Calculated properties

Bi2O2S [Pnnm, no. 58], Zr(Bi) | a hydrogen-like model (on r2SCAN's band mass) (remark: a hydrogen-like estimate) | HSE06 depth of the Zr donor level below the CBM 0.00 eV